Relaxed structures from a DFT study of As on Al's site near the interface of Al2O3 on cation-terminated In0.5Ga0.5As(001)

They can include metastable forms and reference structures, such as a clean host or a free molecule. Learned potentials proposed many of the starting structures, and made any amorphous part.

A periodic cell (Al57As49Ga28H2In28O98, charge -1, net moment 1 μB), relaxed in HSE06:
262
Lattice="11.849 0 0 0 11.7451 0 0.4268 0.5867 31.418" pbc="T T T"
In 6.515 5.644 0.024
In 0.523 0.092 0.094
Ga 9.084 3.124 0.067
O 7.873 10.574 0.132
Ga 2.678 3.303 0.24
In 11.415 6.61 0.273
In 6.147 0.047 0.467
Ga 2.943 9.151 0.853
Ga 8.972 9.264 0.85
As 4.407 4.733 1.52
As 10.265 4.698 1.647
As 7.659 1.806 1.654
As 1.706 1.671 1.841
As 1.552 7.465 1.822
As 7.538 7.458 1.759
As 10.568 10.765 1.876
As 4.448 10.617 2.018
In 0.063 3.223 3.119
In 5.95 3.269 3.083
Ga 9.046 0.367 3.218
Ga 3.119 6.081 3.185
Ga 8.907 6.068 3.243
In 6.023 8.96 3.301
In 0.104 9.114 3.321
Ga 3.033 0.345 3.405
As 1.704 4.636 4.628
As 7.66 10.544 4.62
As 4.491 1.802 4.718
As 10.336 1.839 4.709
As 7.539 4.633 4.695
As 4.356 7.588 4.73
As 10.322 7.571 4.672
As 1.701 10.55 4.795
In 6.066 0.25 6.13
In 0.12 6.129 6.117
Ga 8.983 9.079 6.133
In 11.912 0.319 6.17
Ga 3.06 3.223 6.158
Ga 8.948 3.232 6.185
In 6 6.143 6.178
Ga 3.051 9.084 6.229
As 7.61 1.735 7.634
As 1.689 1.767 7.628
As 4.408 4.679 7.637
As 10.354 4.692 7.611
As 1.667 7.605 7.635
As 7.601 7.642 7.616
As 4.452 10.565 7.626
As 10.33 10.555 7.608
Ga 3.066 0.288 9.082
Ga 8.979 0.272 9.1
In 6.016 3.214 9.099
In 11.93 3.221 9.112
Ga 3.046 6.148 9.093
Ga 8.993 6.173 9.069
In 6.014 9.098 9.124
In 11.916 9.09 9.089
As 7.627 4.707 10.528
As 1.673 10.566 10.521
As 10.348 1.731 10.569
As 4.42 1.758 10.56
As 1.663 4.724 10.561
As 4.423 7.589 10.557
As 10.35 7.61 10.567
As 7.609 10.571 10.577
Ga 8.991 3.248 12.009
Ga 3.041 3.251 11.994
In 6.055 6.157 12.049
Ga 3.007 9.058 11.966
Ga 8.969 9.073 12.023
In 6.053 0.343 12.054
In 11.951 0.263 12.051
In 11.947 6.174 12.093
As 4.39 10.531 13.343
As 1.651 1.84 13.451
As 7.629 1.858 13.512
As 4.43 4.688 13.473
As 10.361 4.67 13.528
As 7.651 7.603 13.534
As 10.339 10.512 13.474
As 1.675 7.668 13.562
Ga 3.057 0.294 14.742
Ga 9.008 0.311 14.893
In 6.003 9.165 14.853
In 5.967 3.259 15.041
Ga 3.081 6.139 14.95
Ga 9.007 6.099 15.043
In 11.953 3.254 15.073
In 11.785 9.004 15.069
As 1.546 10.747 16.19
As 7.479 10.752 16.243
As 4.503 1.498 16.3
As 4.517 7.635 16.382
As 10.373 1.685 16.457
As 1.788 4.712 16.482
As 7.617 4.678 16.557
As 10.338 7.443 16.666
Ga 2.836 9.085 17.364
Ga 8.912 9.312 17.536
Ga 3.048 2.867 17.628
In 6.452 6.644 17.873
In 0.281 0.467 18.019
Ga 8.97 3 18.007
O 1.543 7.939 18.134
In 6.199 0.53 18.241
In 0.433 6.162 18.255
O 9.759 10.594 18.465
O 1.598 2.095 18.561
O 7.415 8.424 18.589
O 7.973 1.723 18.938
H 9.818 3.952 18.912
O 4.343 3.229 18.961
O 2.702 10.041 19.037
O 3.42 5.952 19.505
Al 1.423 8.903 19.583
O 4.396 0.535 19.718
O 0.75 4.599 19.729
Al 4.615 4.758 19.765
O 6.089 5.802 19.777
O 5.194 9.437 20.001
O 11.685 9.356 19.984
As 6.925 9.497 19.984
O 11.835 11.807 20.024
Al 1.175 2.929 20.054
Al 10.402 10.653 20.064
Al 3.895 10.665 20.186
O 11.78 6.919 20.426
Al 4.391 2.152 20.591
Al 8.082 1.492 20.731
O 6.3 2.169 20.917
O 11.501 2.52 20.859
Al 3.133 6.753 20.976
O 2.321 8.27 20.958
O 9.639 0.483 21.1
O 2.628 2.893 21.083
Al 0.473 5.483 21.208
O 7.152 8.132 21.25
O 9.562 9.455 21.179
Al 11.043 8.314 21.311
O 4.79 3.994 21.377
Al 6.164 6.636 21.366
O 8.603 3.099 21.525
Al 11.489 0.846 21.634
O 3.1 10.608 21.835
Al 6.736 3.659 21.915
O 7.407 11.953 21.937
Al 10.328 3.283 21.972
O 2.132 5.619 21.965
O 4.546 6.853 22.015
O 4.33 1.177 22.235
O 10.991 4.911 22.239
O 1.274 0.95 22.443
Al 3.1 4.056 22.42
O 6.951 5.408 22.367
Al 8.543 8.534 22.428
O 9.933 7.389 22.46
Al 2.142 9.197 22.478
Al 6.026 1.084 22.609
O 0.34 8.955 22.586
Al 9.038 11.507 22.768
Al 2.88 12.096 22.855
O 10.915 11.396 22.985
O 11.032 2.337 23.299
O 6.564 2.68 23.371
Al 10.314 6.033 23.49
O 1.645 3.739 23.623
O 2.907 8.075 23.642
O 8.633 9.937 23.585
O 4.176 4.726 23.705
Al 1.06 2.07 23.821
Al 3.837 6.538 23.796
O 7.658 7.682 23.817
Al 11.827 10.186 23.817
O 8.903 1.127 23.97
Al 7.309 5.985 24.038
O 1.792 10.297 24.091
O 8.985 5.178 24.25
O 2.818 1.258 24.406
O 6.227 12.188 24.391
O 11.78 6.349 24.455
Al 7.393 1.75 24.586
Al 1.215 5.101 24.726
O 5.316 6.805 24.719
Al 10.337 1.696 24.939
Al 8.235 8.94 25.047
Al 2.425 8.954 25.095
Al 5.067 4.637 25.239
O 6.826 4.787 25.247
O 12.113 1.473 25.269
O 2.658 5.932 25.256
O 11.046 9.554 25.256
O 6.401 9.547 25.377
O 9.512 7.563 25.546
Al 8.556 4.146 25.722
Al 11.432 7.76 25.706
O 10.261 3.37 25.828
Al 3.733 1.456 25.904
Al 5.434 8.16 25.865
Al 6.134 11.225 25.874
O 7.877 2.511 26.04
O 4.652 3.025 25.984
O 1.273 8.302 26.226
O 3.761 8.743 26.208
O 9.786 0.512 26.319
O 1.063 4.305 26.317
O 4.632 11.813 26.566
O 8.625 9.707 26.657
Al 10.318 10.511 26.696
Al 0.783 1.048 26.854
O 4.55 5.361 26.897
Al 2.644 5.105 27.014
Al 9.395 6.659 27.049
O 2.434 1.48 27.147
Al 11.459 3.661 27.108
O 11.158 6.567 27.062
O 6.582 7.482 27.08
O 12.134 11.178 27.07
O 6.997 12.052 27.235
O 8.713 5.068 27.258
Al 8.489 1.313 27.395
Al 2.634 8.087 27.591
Al 4.869 3.673 27.741
O 11.596 2.066 27.899
O 1.947 6.449 27.986
Al 7.652 8.858 28.002
Al 5.606 6.346 28.12
O 3.122 3.814 28.215
O 10.849 9.463 28.21
Al 12.136 6.208 28.45
O 4.185 7.561 28.415
O 6.08 9.715 28.429
Al 5.449 12.123 28.361
O 4.939 2.106 28.486
O 8.704 2.701 28.533
O 6.252 4.643 28.493
O 8.88 7.485 28.452
Al 0.41 10.394 28.607
Al 7.988 4.256 28.724
O 11.778 4.497 28.699
O 2.004 9.522 28.685
Al 3.113 1.958 28.772
O 9.278 12.105 28.876
O 3.748 11.908 29.158
Al 10.676 1.344 29.265
Al 10.004 8.487 29.445
Al 5.224 8.57 29.417
O 8.466 9.536 29.477
O 6.202 7.122 29.749
O 11.467 7.198 29.677
O 11.827 11.732 29.739
Al 3.063 10.474 29.76
Al 8.096 11.182 29.786
O 6.535 12.033 29.847
O 1.743 2.122 29.931
Al 0.659 3.527 30.026
O 8.316 4.772 30.444
O 10.907 2.664 30.56
O 4.214 9.379 30.58
H 4.148 3.24 30.688
O 1.506 4.633 31.078
O 10.436 8.788 31.176
O 2.181 10.769 31.249

A periodic cell (Al57As49Ga28H2In28O98, charge -2), relaxed in HSE06:
262
Lattice="11.849 0 0 0 11.7451 0 0.4268 0.5867 31.418" pbc="T T T"
In 6.516 5.636 0.028
In 0.519 0.092 0.098
Ga 9.085 3.119 0.065
O 7.866 10.572 0.134
Ga 2.68 3.291 0.242
In 11.414 6.611 0.275
In 6.144 0.049 0.468
Ga 8.968 9.264 0.849
Ga 2.942 9.154 0.861
As 4.407 4.726 1.518
As 10.267 4.693 1.644
As 7.66 1.804 1.653
As 1.706 1.665 1.845
As 1.554 7.462 1.821
As 7.54 7.452 1.756
As 10.568 10.76 1.874
As 4.451 10.616 2.022
In 0.064 3.221 3.119
In 5.952 3.265 3.084
Ga 9.048 0.363 3.215
Ga 3.123 6.075 3.181
Ga 8.91 6.063 3.241
In 6.026 8.954 3.298
In 0.105 9.11 3.321
Ga 3.035 0.341 3.408
As 1.71 4.63 4.62
As 7.667 10.536 4.609
As 4.496 1.795 4.715
As 10.341 1.833 4.703
As 7.544 4.628 4.691
As 4.36 7.58 4.723
As 10.326 7.564 4.667
As 1.703 10.544 4.793
In 6.075 0.238 6.122
In 0.126 6.121 6.111
Ga 8.987 9.072 6.129
In 11.917 0.314 6.171
Ga 3.065 3.218 6.155
Ga 8.954 3.225 6.18
In 6.005 6.138 6.177
Ga 3.058 9.076 6.225
As 7.618 1.723 7.618
As 1.697 1.762 7.621
As 4.414 4.67 7.63
As 10.364 4.681 7.599
As 1.675 7.596 7.623
As 7.607 7.637 7.609
As 10.334 10.546 7.599
As 4.467 10.551 7.613
Ga 3.086 0.281 9.069
Ga 8.984 0.264 9.095
In 6.024 3.198 9.09
In 11.939 3.215 9.114
Ga 3.053 6.14 9.089
Ga 9.003 6.162 9.057
In 6.021 9.086 9.131
In 11.922 9.078 9.079
As 7.639 4.69 10.502
As 10.361 7.593 10.549
As 1.698 10.549 10.485
As 4.433 1.746 10.551
As 10.353 1.721 10.555
As 1.674 4.718 10.555
As 4.432 7.57 10.553
As 7.617 10.564 10.57
In 11.984 0.25 12.009
Ga 3.059 3.247 11.993
Ga 8.996 3.243 12.004
In 6.064 6.119 12.039
Ga 3.016 9.049 11.961
Ga 8.981 9.056 12.01
In 6.064 0.334 12.063
In 11.955 6.166 12.096
As 4.389 10.523 13.331
As 1.659 1.827 13.416
As 10.394 10.488 13.417
As 7.641 1.857 13.505
As 4.455 4.657 13.484
As 10.368 4.66 13.52
As 7.66 7.572 13.496
As 1.685 7.66 13.557
Ga 3.076 0.315 14.74
Ga 9.059 0.281 14.824
In 6.024 9.146 14.816
Ga 3.098 6.128 14.944
Ga 9.004 6.091 15.036
In 5.955 3.197 15.096
In 11.973 3.231 15.052
In 11.789 8.996 15.076
As 7.505 10.761 16.121
As 1.558 10.74 16.181
As 4.539 1.391 16.348
As 10.391 1.67 16.42
As 4.519 7.641 16.37
As 1.819 4.673 16.456
As 7.617 4.691 16.555
As 10.317 7.448 16.663
Ga 2.817 9.065 17.376
Ga 8.857 9.345 17.507
Ga 3.078 2.804 17.624
In 6.459 6.673 17.88
In 0.302 0.473 18.007
Ga 9.074 3.074 17.99
O 1.52 7.897 18.126
In 0.416 6.115 18.196
In 6.363 0.397 18.378
O 1.573 2.125 18.549
O 9.697 10.597 18.479
O 7.361 8.49 18.577
H 10.005 4.092 18.74
O 8.14 1.849 18.973
O 4.327 3.247 18.963
O 2.659 9.987 19.048
O 3.427 5.977 19.519
Al 1.381 8.836 19.594
O 0.751 4.625 19.728
O 4.139 0.583 19.772
Al 4.612 4.768 19.764
O 6.089 5.808 19.778
Al 1.169 2.95 20.049
O 11.661 9.367 19.98
As 6.887 9.563 20.004
O 11.822 11.816 20.007
O 5.157 9.479 20.069
Al 10.384 10.662 20.055
Al 3.82 10.688 20.193
O 11.798 6.958 20.444
Al 4.349 2.153 20.581
Al 8.115 1.529 20.728
O 6.301 2.172 20.909
O 11.5 2.534 20.867
Al 3.141 6.77 20.991
O 2.307 8.272 20.986
O 9.655 0.495 21.12
O 2.607 2.925 21.094
Al 0.486 5.514 21.204
O 9.559 9.485 21.211
O 7.15 8.118 21.264
Al 11.026 8.335 21.323
O 4.787 4.007 21.378
Al 6.165 6.643 21.368
Al 11.489 0.847 21.619
O 8.611 3.128 21.553
Al 6.726 3.666 21.906
O 3.071 10.616 21.873
O 7.426 11.976 21.943
Al 10.336 3.301 21.984
O 2.137 5.635 21.981
O 4.549 6.864 22.034
O 11.006 4.931 22.237
O 4.335 1.223 22.267
O 1.266 0.967 22.443
Al 3.101 4.069 22.424
O 6.95 5.409 22.37
Al 8.519 8.542 22.427
O 9.916 7.399 22.469
Al 2.124 9.206 22.5
Al 6.034 1.106 22.587
O 0.322 8.968 22.6
Al 9.042 11.508 22.771
Al 2.883 12.133 22.836
O 10.917 11.419 23.014
O 11.033 2.372 23.324
O 6.57 2.694 23.369
Al 10.322 6.042 23.484
O 1.645 3.748 23.637
O 8.62 9.941 23.6
O 4.17 4.737 23.713
O 2.891 8.077 23.663
Al 1.049 2.082 23.823
Al 3.827 6.545 23.794
O 7.647 7.68 23.839
Al 11.814 10.193 23.835
O 8.906 1.131 23.981
Al 7.338 5.975 24.028
O 1.763 10.285 24.133
O 9.002 5.175 24.254
O 2.803 1.263 24.41
O 6.229 12.198 24.389
O 11.777 6.357 24.468
Al 7.394 1.758 24.578
Al 1.211 5.104 24.735
O 5.283 6.798 24.753
Al 10.338 1.698 24.94
Al 8.227 8.941 25.055
Al 2.408 8.95 25.116
Al 5.066 4.679 25.245
O 12.11 1.48 25.278
O 6.832 4.803 25.253
O 2.65 5.931 25.277
O 11.031 9.552 25.273
O 6.388 9.551 25.392
O 9.504 7.564 25.563
Al 8.553 4.145 25.728
Al 11.421 7.76 25.719
O 10.251 3.365 25.849
Al 3.731 1.471 25.894
Al 5.421 8.163 25.878
Al 6.13 11.236 25.866
O 7.865 2.513 26.044
O 4.646 3.047 25.986
O 3.747 8.747 26.231
O 9.784 0.512 26.33
O 1.053 4.308 26.329
O 1.261 8.296 26.254
O 4.632 11.829 26.564
O 8.616 9.707 26.669
Al 10.309 10.512 26.703
Al 0.785 1.046 26.855
O 4.545 5.369 26.92
Al 2.638 5.106 27.02
O 2.435 1.483 27.148
Al 11.455 3.656 27.117
O 11.148 6.561 27.073
Al 9.387 6.656 27.059
O 6.569 7.489 27.099
O 12.132 11.178 27.079
O 6.994 12.048 27.241
O 8.705 5.066 27.267
Al 8.483 1.314 27.393
Al 2.626 8.083 27.607
Al 4.864 3.677 27.742
O 11.601 2.062 27.91
O 1.943 6.443 28.006
Al 7.644 8.858 28.009
Al 5.597 6.348 28.136
O 3.116 3.813 28.223
O 10.843 9.463 28.218
O 4.176 7.563 28.438
O 6.077 9.72 28.449
Al 5.447 12.126 28.357
O 4.937 2.11 28.489
O 8.696 2.698 28.54
O 6.247 4.644 28.507
Al 12.129 6.202 28.455
O 8.872 7.482 28.463
Al 0.406 10.391 28.612
Al 7.982 4.252 28.727
O 11.77 4.492 28.71
O 1.997 9.521 28.702
Al 3.112 1.957 28.77
O 9.274 12.102 28.881
O 3.747 11.906 29.158
Al 10.674 1.337 29.267
Al 9.999 8.485 29.45
Al 5.221 8.572 29.43
O 8.462 9.533 29.486
O 11.461 7.194 29.683
O 11.823 11.727 29.748
O 6.197 7.123 29.764
Al 3.062 10.476 29.767
Al 8.087 11.181 29.786
O 1.746 2.115 29.935
O 6.53 12.039 29.85
Al 0.661 3.519 30.027
O 8.316 4.768 30.448
O 10.908 2.656 30.566
O 4.212 9.383 30.591
H 4.153 3.223 30.697
O 1.509 4.622 31.082
O 10.436 8.788 31.179
O 2.184 10.775 31.258

A periodic cell (Al58As48Ga28H2In28O98), relaxed in r2SCAN:
262
Lattice="11.849 0 0 0 11.7451 0 0.4268 0.5867 31.418" pbc="T T T"
In 6.542 5.661 0.015
In 0.54 0.094 0.118
Ga 9.093 3.124 0.064
O 7.889 10.57 0.155
Ga 2.703 3.324 0.26
In 11.427 6.6 0.273
In 6.144 0.053 0.459
Ga 2.959 9.146 0.879
Ga 8.992 9.263 0.884
As 4.407 4.767 1.517
As 7.663 1.812 1.644
As 10.259 4.699 1.648
As 1.559 7.463 1.828
As 7.542 7.471 1.771
As 1.721 1.689 1.853
As 10.574 10.778 1.893
As 4.446 10.633 2.025
In 0.06 3.232 3.128
In 5.946 3.28 3.074
Ga 9.042 0.377 3.225
Ga 3.115 6.091 3.201
Ga 8.903 6.072 3.25
In 6.02 8.975 3.314
In 0.109 9.115 3.33
Ga 3.033 0.355 3.418
As 1.7 4.649 4.643
As 7.657 10.561 4.635
As 4.486 1.818 4.724
As 10.322 1.853 4.719
As 7.535 4.639 4.699
As 4.343 7.605 4.744
As 10.313 7.578 4.678
As 1.702 10.56 4.804
In 6.055 0.266 6.148
In 0.11 6.144 6.134
Ga 8.978 9.089 6.138
In 11.902 0.327 6.174
Ga 3.054 3.233 6.165
Ga 8.935 3.245 6.196
In 5.993 6.153 6.18
Ga 3.04 9.1 6.248
As 1.681 1.778 7.633
As 4.392 4.694 7.644
As 10.332 4.708 7.628
As 7.597 7.653 7.622
As 10.315 10.566 7.617
As 7.601 1.754 7.657
As 1.653 7.628 7.66
As 4.429 10.586 7.65
Ga 3.038 0.308 9.103
Ga 8.968 0.281 9.105
In 5.993 3.233 9.118
In 11.916 3.229 9.113
Ga 3.035 6.162 9.095
Ga 8.976 6.191 9.086
In 6.005 9.109 9.125
In 11.89 9.109 9.117
As 10.331 1.74 10.579
As 4.389 1.778 10.586
As 1.654 4.735 10.558
As 7.607 4.731 10.552
As 4.409 7.603 10.56
As 10.313 7.632 10.602
As 1.638 10.6 10.559
As 7.602 10.58 10.584
In 6.038 0.347 12.046
Ga 3.011 3.278 12.011
Ga 8.972 3.254 12.003
Ga 2.991 9.072 11.952
In 11.91 0.296 12.109
In 6.04 6.191 12.075
In 11.937 6.182 12.085
Ga 8.929 9.094 12.063
As 4.368 10.543 13.337
As 1.626 1.891 13.506
As 7.609 1.864 13.513
As 4.404 4.713 13.494
As 10.323 4.689 13.51
As 1.668 7.687 13.538
As 10.287 10.53 13.533
As 7.6 7.646 13.602
Ga 3.04 0.301 14.724
Ga 8.938 0.329 14.931
Ga 3.066 6.194 14.944
In 5.896 9.178 14.931
In 5.95 3.263 15.03
Ga 9.039 6.142 15.046
In 11.877 3.313 15.11
In 11.78 8.986 15.071
As 1.589 10.716 16.156
As 4.486 1.488 16.293
As 7.444 10.728 16.334
As 10.327 1.678 16.483
As 7.625 4.653 16.526
As 1.76 4.788 16.483
As 4.419 7.657 16.502
As 10.442 7.373 16.66
Ga 8.979 9.182 17.419
Ga 2.984 2.878 17.536
Ga 2.814 9.188 17.559
In 6.507 6.64 17.802
In 0.264 0.384 17.929
Ga 8.844 2.919 17.965
In 6.093 0.397 18.209
O 9.914 10.499 18.319
O 1.287 8.426 18.373
O 1.571 2.041 18.473
In 0.949 6.325 18.492
O 7.593 8.309 18.511
O 7.856 1.514 18.872
O 4.178 3.421 18.871
H 9.573 3.734 19.066
O 2.925 10.213 19.145
O 3.017 6.179 19.494
O 4.53 0.795 19.664
Al 4.291 4.967 19.66
O 5.791 5.928 19.66
O 0.721 4.46 19.774
Al 1.227 9.612 19.76
O 5.765 10.231 19.78
Al 1.204 2.802 20.01
Al 7.1 9.127 20.001
Al 9.989 10.428 20.027
O 0.558 11.42 19.956
Al 4.156 10.886 20.213
O 11.318 9.319 20.373
Al 8.114 1.472 20.634
Al 4.447 2.401 20.555
O 12.036 6.837 20.565
O 11.566 2.236 20.824
O 8.635 9.583 20.816
O 6.386 2.424 20.912
O 9.763 12.033 20.897
O 2.176 8.572 21
O 2.579 2.79 21.11
Al 2.84 6.952 21.052
O 4.511 4.195 21.239
Al 0.492 5.306 21.265
Al 5.952 6.483 21.343
O 6.911 7.944 21.303
Al 11.687 0.515 21.448
O 8.788 2.977 21.489
Al 11.358 8.09 21.567
O 3.358 10.711 21.902
O 7.49 12.064 21.88
Al 10.49 3.124 21.969
Al 7.144 3.64 21.985
O 4.356 6.864 21.962
O 2.074 5.636 22.055
O 4.439 1.362 22.193
O 10.929 4.837 22.207
O 6.91 5.361 22.339
Al 8.347 8.47 22.349
Al 3.074 4.061 22.402
O 9.899 7.446 22.363
O 1.318 0.824 22.464
Al 6.108 1.181 22.6
Al 2.285 9.35 22.593
Al 9.081 11.476 22.727
Al 3.021 0.498 22.803
O 0.458 8.868 22.834
O 10.959 11.269 22.857
O 11.098 2.347 23.389
O 6.766 2.692 23.402
Al 10.239 6.02 23.45
O 8.661 9.887 23.474
O 1.621 3.704 23.59
O 4.187 4.687 23.702
O 3.004 8.139 23.677
Al 1.063 2.011 23.816
Al 3.809 6.514 23.792
O 7.685 7.654 23.825
Al 11.891 10.219 23.909
O 8.994 1.042 23.966
Al 7.185 6 24.055
O 8.915 5.155 24.193
O 1.86 10.347 24.173
O 6.27 12.176 24.338
O 2.873 1.32 24.371
O 11.737 6.319 24.389
Al 7.491 1.668 24.614
O 5.363 6.808 24.618
Al 1.19 5.075 24.689
Al 10.383 1.686 24.985
Al 8.293 8.931 25.008
Al 2.463 8.96 25.146
Al 5.062 4.537 25.23
O 2.628 5.938 25.202
O 12.149 1.346 25.267
O 6.804 4.762 25.264
O 6.428 9.537 25.315
O 11.032 9.579 25.287
O 9.547 7.544 25.505
Al 8.55 4.137 25.701
Al 11.449 7.748 25.68
O 10.284 3.369 25.828
Al 5.462 8.148 25.808
Al 6.141 11.203 25.835
Al 3.741 1.424 25.904
O 7.922 2.487 26.041
O 4.687 2.962 25.991
O 1.279 8.291 26.226
O 3.796 8.69 26.245
O 9.797 0.505 26.348
O 1.076 4.276 26.29
O 4.629 11.762 26.52
O 8.627 9.689 26.637
Al 10.319 10.504 26.74
Al 0.8 1.006 26.882
O 4.539 5.336 26.85
Al 2.645 5.078 26.997
O 11.178 6.543 27.036
Al 9.413 6.645 27.025
O 6.574 7.463 27.041
O 2.45 1.454 27.144
Al 11.477 3.649 27.117
O 12.152 11.14 27.113
O 8.714 5.059 27.234
O 7.003 12.036 27.196
Al 8.491 1.299 27.424
Al 2.653 8.051 27.626
Al 4.882 3.641 27.749
O 11.603 2.043 27.895
O 1.948 6.418 27.971
Al 7.639 8.842 27.985
Al 5.604 6.334 28.102
O 3.134 3.787 28.203
O 10.834 9.449 28.236
Al 12.136 6.197 28.447
O 8.882 7.476 28.418
O 6.047 9.71 28.384
Al 5.461 12.059 28.352
O 4.955 2.061 28.477
O 8.685 2.693 28.547
O 6.248 4.636 28.481
O 4.187 7.511 28.463
Al 7.993 4.261 28.719
O 11.795 4.482 28.698
O 2.009 9.473 28.715
Al 0.413 10.353 28.651
Al 3.128 1.925 28.778
O 9.293 12.088 28.889
O 3.75 11.868 29.143
Al 10.702 1.321 29.285
Al 5.236 8.56 29.423
Al 9.983 8.464 29.456
O 8.436 9.511 29.474
O 6.265 7.136 29.712
O 11.449 7.181 29.67
Al 3.071 10.445 29.781
Al 8.121 11.163 29.816
O 11.838 11.708 29.765
O 6.55 11.993 29.834
O 1.754 2.106 29.926
Al 0.68 3.521 30.037
O 8.341 4.787 30.428
O 10.928 2.655 30.563
O 4.24 9.368 30.601
H 4.151 3.241 30.7
O 1.526 4.643 31.075
O 10.434 8.789 31.179
O 2.188 10.754 31.265
